First-principles data

Within PBEsol, a (111) slab of sodium (Na) (space group #229) (4.8 Å thick layer) (remark: doubtful: the k-mesh, or the interpolation on it, may be too coarse) is found to have a work function Φ of 2.73 eV. In experiments on Na (Im-3m), the work function is 2.75 eV (very pure sample).